Computed values

At the DFT (r2SCAN) level, Pd6Cu7 [P63/mmc] shows a density of 10.56 g/cm³, an energy above competing phases of 28 meV/atom, a cohesive energy of 4.08 eV/atom and a states at Fermi level of 0.34 per eV per atom.